First-principles data

Formula & Symmetry & System & Theory & Remark & Result \\
\hline
monoclinic ZrO2 & P21/c & Cr on Zr's site & DD-RSH-CAM & less sure for a partly filled d or f shell; this method missed its lab check & transition level ε(-/2-) measured from the VBM 4.87 eV; transition level ε(-/2-) measured down from the CBM 1.42 eV \\
zinc-blende gallium monoarsenide & - & Ru(Ga) & DFT-HSE06 & not converged with the cell's size; spin-orbit coupling matters here, and is left out; less sure for a partly filled d or f shell; a charge may not be stable & transition level ε(0/-) measured from the VBM 1.26 eV; transition level ε(0/-) measured down from the CBM 0.09 eV \\
palladium interstitial embedded in the layer of an unsupported 2H-WSe2 monolayer & - & - & dielectric-dependent range-separated hybrid r2SCAN & the same atoms are lower as another defect; a charge is only barely stable; such values missed their lab check & transition level ε(2+/+) measured from the VBM 0.04 eV; transition level ε(2+/+) measured down from the CBM 2.53 eV; defect level ε(+2/+1) with respect to the vacuum level -5.72 eV; transition level ε(0/-) measured from the VBM 1.87 eV; transition level ε(0/-) measured down from the CBM 0.70 eV; defect level ε(0/-1) with respect to the vacuum level -3.89 eV \\
diamond cubic elemental silicon & - & C(i)–H(i) center, net magnetization 1 μB (q = 0), 0 μB (q = -1) & HISS & this method missed its lab check & transition level ε(0/-) measured from the VBM 1.40 eV; transition level ε(0/-) measured down from the CBM 0.02 eV \\
LiNbO3-type lithium metatantalate & - & Sn(Ta) & DFT-HSE06 & the host's gap is unsure; not checked against measurements & transition level ε(3+/-) measured from the VBM 1.06 eV; transition level ε(3+/-) measured down from the CBM 4.43 eV \\
substitutional nitrogen impurity (N_O) in an amorphous oxide of Ga and Zn in the atomic ratio 2:1 & - & at an O site with original Ga–O bond lengths of 1.87, 1.90 and 1.94 Å & DFT-HSE06 & a learned potential made the glass; not checked against measurements, and a related check on crystals missed; one site in one model & transition level ε(+/-) measured from the VBM 1.49 eV \\
rhombohedral lanthanum aluminium oxide & R-3c, no. 167 & Pt(i) & DFT-HSE06 & a lower state may be missing; spin-orbit coupling matters here, and is left out; less sure for a partly filled d or f shell; r2SCAN misplaces the host's 4f levels; the host's gap may be too narrow; this method missed its lab check & transition level ε(2+/0) measured from the VBM 3.58 eV; transition level ε(2+/0) measured down from the CBM 1.84 eV \\
3C-SiC & F-43m & La on C's site & r2SCAN with HSE06 band edges & not converged with the cell's size; less sure for a partly filled d or f shell; may be too deep; a charge may not be stable; only probably shallow; this method missed its lab check & transition level ε(+/0) measured from the VBM 1.90 eV; transition level ε(+/0) measured down from the CBM 0.32 eV \\
wurtzite GaN & P63mc & Pt on Ga's site, in its lowest form at each charge & DD-r2SCAN & not checked against measurements & transition level ε(0/-) measured from the VBM 2.65 eV; pressure dependence of the (0/-1) level above EV, d(ET − EV)/dP 3 meV/GPa; pressure coefficient of EC − ε(0/-1) 34 meV/GPa \\
interstitial Ca in amorphous SiO2 & - & ground-state site in each structural model, averaged over models & r2SCAN+rVV10 on r2SCAN geometries & not checked against measurements; a learned potential made the glass & transition level ε(2+/0) measured from the VBM 3.85 eV \\
low quartz (silicon(IV) oxide) & - & Pt(i), spin-polarized, total moment 1 μB at charge state -1 and 0 μB at charge state -2, not the lowest-energy structure but a metastable one at charge state -1 & DFT-r2SCAN & one charge is never the lowest (negative U); this method missed its lab check & transition level ε(-/2-) measured from the VBM 3.56 eV; transition level ε(-/2-) measured down from the CBM 3.04 eV \\
sinoite (disilicon dinitride oxide) & - & V(N), charge-state-specific ground-state geometry & DFT-HSE06 & the same atoms are lower as another defect; not checked against measurements & transition level ε(0/-) measured from the VBM 3.58 eV; pressure dependence of the (0/-1) level above EV, d(ET − EV)/dP 20 meV/GPa; pressure coefficient of EC − ε(0/-1) 38 meV/GPa \\
Si2CN4 & Aea2 & interstitial Al & DFT-HSE06 & a lower state may be missing; the carriers may be the host's own; a charge may not be stable; the host's gap may be too narrow; this method missed its lab check & transition level ε(-/3-) measured from the VBM 4.69 eV; transition level ε(-/3-) measured down from the CBM 1.12 eV \\
wurtzite AlN & P63mc & Ca on Al's site, in its lowest form at each charge & DFT-HSE06 & not checked against measurements & transition level ε(0/-) measured from the VBM 1.02 eV; pressure dependence of the (0/-1) level above EV, d(ET − EV)/dP 3 meV/GPa; pressure coefficient of EC − ε(0/-1) 41 meV/GPa \\
zinc-blende GeSi & - & H(i) & DD-RSH-CAM & this method missed its lab check & transition level ε(+/-) measured from the VBM 0.44 eV; transition level ε(+/-) measured down from the CBM 0.57 eV \\
cubic boron monophosphide & - & F(P) & DD-RSH-CAM & - & transition level ε(+/0) measured from the VBM 0.76 eV; transition level ε(+/0) measured down from the CBM 1.20 eV; transition level ε(0/-) measured from the VBM 1.83 eV; transition level ε(0/-) measured down from the CBM 0.12 eV \\
2H-moly disulfide & P6_3/mmc, no. 194 & Ti(i) & r2SCAN+rVV10 with HSE06 band edges & a lower state may be missing; less sure for a partly filled d or f shell; a charge may not be stable & transition level ε(3+/2+) measured from the VBM 0.19 eV; transition level ε(3+/2+) measured down from the CBM 1.29 eV \\
interstitial Fe inside the layer in free-standing monolayer 2H-MoTe2 & - & - & r2SCAN+rVV10 & the carrier is lower when delocalised; such values missed their lab check & transition level ε(-/2-) measured from the VBM 1.97 eV; transition level ε(-/2-) measured down from the CBM -0.80 eV; defect level ε(-1/-2) with respect to the vacuum level -3.10 eV \\
alpha-gallium sesquioxide & - & P(i) & r2SCAN with HSE06 band edges & a lower state may be missing; an unsure finite-size correction; the host's gap may be too narrow & transition level ε(5+/3+) measured from the VBM 2.19 eV; transition level ε(5+/3+) measured down from the CBM 2.44 eV; transition level ε(3+/+) measured from the VBM 3.93 eV; transition level ε(3+/+) measured down from the CBM 0.71 eV \\
an adatom of Se on free-standing monolayer SnSe (puckered) & - & - & r2SCAN+rVV10 with spin–orbit coupling & one charge is never the lowest in HSE06 (negative U); such values missed their lab check & transition level ε(2+/+) measured from the VBM -0.25 eV; transition level ε(2+/+) measured down from the CBM 1.55 eV; defect level ε(+2/+1) with respect to the vacuum level -4.89 eV; transition level ε(+/0) measured from the VBM -0.36 eV; transition level ε(+/0) measured down from the CBM 1.66 eV; defect level ε(+1/0) with respect to the vacuum level -5.01 eV \\
ceria (CeO2) & Fm-3m & N on O's site & G0W0 from r2SCAN + r2SCAN relaxation energies & r2SCAN misplaces the host's 4f levels; an unsure finite-size correction; the host's gap may be too narrow; not converged with the cell's size; not checked against measurements & transition level ε(5+/4+) measured from the VBM 1.12 eV \\
C on Se's site in free-standing monolayer GeSe (puckered) & - & - & DFT-HSE06 & such values missed their lab check & transition level ε(0/-) measured from the VBM 1.11 eV; transition level ε(0/-) measured down from the CBM 0.79 eV; defect level ε(0/-1) with respect to the vacuum level -4.00 eV; transition level ε(-/2-) measured from the VBM 1.81 eV; transition level ε(-/2-) measured down from the CBM 0.10 eV; defect level ε(-1/-2) with respect to the vacuum level -3.30 eV \\
beta-trisilicon tetranitride & - & B(Si)–P(Si) center, charge-state-specific ground-state geometry & DD-r2SCAN & the pair may not be bound; its two charges lie on unlike sites or axes; not checked against measurements & transition level ε(0/2-) measured from the VBM 5.06 eV; pressure dependence of the (0/-2) level above EV, d(ET − EV)/dP 17 meV/GPa; pressure coefficient of EC − ε(0/-2) -3 meV/GPa \\
monoclinic hafnium(IV) oxide & P2_1/c, no. 14 & Li(Hf) & DFT-HSE06 & a charge may not be stable; the host's gap may be too narrow & transition level ε(+/0) measured from the VBM 1.49 eV; transition level ε(+/0) measured down from the CBM 4.19 eV; transition level ε(0/-) measured from the VBM 1.53 eV; transition level ε(0/-) measured down from the CBM 4.15 eV \\
Cl substituting for Se in free-standing monolayer 1T-HfSe2 & - & - & rev-vdW-DF2 & a shallow level, mostly set by the cell's size; depends on the cell's size; such values missed their lab check & transition level ε(+/0) measured from the VBM 0.38 eV; transition level ε(+/0) measured down from the CBM 0.19 eV; defect level ε(+1/0) with respect to the vacuum level -5.31 eV \\
substitutional Ge on the Mo site in freestanding 2H-MoSe2 monolayer & - & - & r2SCAN+rVV10 with spin–orbit coupling & such values missed their lab check & transition level ε(-/2-) measured from the VBM 1.57 eV; transition level ε(-/2-) measured down from the CBM -0.11 eV; defect level ε(-1/-2) with respect to the vacuum level -3.91 eV \\
Al7BN8 & Cm, no. 8 & Zr(Al), ordered alloy, Wyckoff position 4b, coordinated by 4 N at an average distance of 1.90 Å & r2SCAN with HSE06 band edges & less sure for a partly filled d or f shell; the host's gap may be too narrow; this method missed its lab check & transition level ε(+/0) measured from the VBM 3.75 eV; transition level ε(+/0) measured down from the CBM 1.33 eV; transition level ε(0/-) measured from the VBM 4.28 eV; transition level ε(0/-) measured down from the CBM 0.81 eV \\
substitutional nitrogen impurity (N_O) in an amorphous oxide of In and Ga in the atomic ratio 1:2 & - & 4-fold O site, pre-defect distances 1.89/2.10 Å to Ga and 2.21/2.24 Å to In & DFT-r2SCAN & a learned potential made the glass; not checked against measurements, and a related check on crystals missed; one site in one model & transition level ε(+/-) measured from the VBM 1.07 eV \\
B-ditantalum pentoxide & - & Ru(Ta) & DD-RSH-CAM & less sure for a partly filled d or f shell & transition level ε(3+/+) measured from the VBM 1.22 eV; transition level ε(3+/+) measured down from the CBM 4.44 eV; transition level ε(+/0) measured from the VBM 1.68 eV; transition level ε(+/0) measured down from the CBM 3.98 eV; transition level ε(0/-) measured from the VBM 2.81 eV; transition level ε(0/-) measured down from the CBM 2.84 eV \\
ZB indium monoarsenide & - & Nb(In) & DD-RSH-CAM & spin-orbit coupling matters here, and is left out; less sure for a partly filled d or f shell; a charge may not be stable; this method missed its lab check & transition level ε(2+/+) measured from the VBM 0.04 eV; transition level ε(2+/+) measured down from the CBM 0.50 eV \\
Ni adatom on freestanding monolayer 1T-PtS2 & - & - & rev-vdW-DF2 & the same atoms are lower as another defect; such values missed their lab check & transition level ε(+/0) measured from the VBM 0.29 eV; transition level ε(+/0) measured down from the CBM 1.47 eV; defect level ε(+1/0) with respect to the vacuum level -6.27 eV; transition level ε(0/-) measured from the VBM 1.91 eV; transition level ε(0/-) measured down from the CBM -0.15 eV; defect level ε(0/-1) with respect to the vacuum level -4.65 eV \\
In3AlAs4 & P-43m, no. 215 & C(In), ordered alloy & G0W0 from r2SCAN + r2SCAN+rVV10 relaxation energies & spin-orbit coupling matters here, and is left out; not converged with the cell's size; not checked against measurements & transition level ε(+/0) measured from the VBM 1.17 eV \\